- hexagonal HfS2 (space group P63/mmc), nanosheet, 1-layer: HSE06 calculated minimum direct band gap 2.179 eV
- (101) tetragonal ordered Sr0.5Ba0.5H2 surface (space group P4/mmm), 3.5 Å slab: HSEsol calculated minimum direct band gap 3.559 eV
- rock-salt MgSe (space group Fm-3m): PW91 calculated minimum direct band gap 2.681 eV [expt.: MgSe (zinc blende, F-43m): band gap 4.05 eV (300 K)]
- Ga3Al2P2As3 (space group Imm2), (100) surface, 6.0 Å film: HSE06@PBE calculated minimum direct band gap 1.259 eV